First-principles data

We ran HSE06 on O_i near the SiO₂/Si₀.₇₅Ge₀.₂₅(001) interface, Si₀.₇₅Ge₀.₂₅ strained to Si (1.9 Å inward from interface 1 in amorphous SiO₂, bonded to 1 Ge + 2 Si at q = +1 and to 2 Si at q = -2) (remark: one site in one model; one charge is only metastable; this method missed its lab check; includes rebonding) and found that its Franck–Condon (vertical) charge transition level, -1 → 0, above the Si₀.₇₅Ge₀.₂₅ valence band edge is 0.50 eV, its Franck-Condon relaxation energy in charge state 0 after the vertical transition from -1 is 1.68 eV and its configuration coordinate displacement ΔQ for the 0/-1 transition is 10.5 amu^½ Å.
When interstitial H near the interface of pseudomorphic Si on Si0.75Ge0.25(001) (6.8 Å into the Si from interface 1, bonded to 2 Si at charge +1, bonded to 1 Si at charge -1) is calculated with HSE06 (remark: one site in one model; a metastable level; this method missed its lab check; includes rebonding), the Franck–Condon (vertical) charge transition level, -1 → 0, above the Si₀.₇₅Ge₀.₂₅ valence band edge is 0.11 eV, the Franck-Condon relaxation energy in charge state 0 after the vertical transition from -1 is 0.35 eV and the configuration coordinate displacement ΔQ for the 0/-1 transition is 5.7 amu^½ Å.